crystal, space group, system, functional, result
NbNi7, No. 225, -, GGA-PBEsol, crystallographic density Dx 9.363 g/cm3; average nearest-neighbor distance ⟨dNN⟩ 2.509 Å; cell length a 7.096 Å; mean Nb-site bond distance (CN = 12) 2.509 Å
Co4Ga3V, No. 63, at 2.5 GPa, optPBE-vdW, magnetic moment 0.25 μ_B/atom